Calculated properties

Crystal; Case; Theory; Remark; Shortest Cd–O bond length, q = +2 [Å]; off-center distance of the Cd dopant, charge state +2 [Å]
YAG (yttrium aluminium garnet); cadmium atom occupying an yttrium lattice site (CdY); DFT-HSE06; this charge state isn't settled; 2.25; 0.32